Simulation summary

Crystal, Symmetry, System, Method, out-of-plane strain ε⊥ for the (001) orientation [%]
In5P4As, I-4m2, "biaxial ε∥ = -1.5%, (001) plane", DFT (PBE), 1.565
CuAl2-type dimolybdenum boride, -, "biaxial ε∥ = -2%, (001) plane", r2SCAN meta-GGA, 1.896